{"compound": "MgGeN2", "space_group": "I-42d, tetragonal", "method": "DFT-r2SCAN", "frequency of the highest polar LO mode [cm-1]": 818}
{"compound": "NiCr3(PO4)4", "space_group": "Pm, monoclinic", "method": "r2SCAN+U and HSE06", "frequency of the highest polar LO mode [cm-1]": 1302}
{"compound": "HfTiO4", "space_group": "P2/c", "method": "DFT-r2SCAN", "frequency of the highest polar LO mode [cm-1]": 832}
{"compound": "LaMnO4", "space_group": "P2_1/c, monoclinic", "method": "r2SCAN+U and HSE06", "frequency of the highest polar LO mode [cm-1]": 912}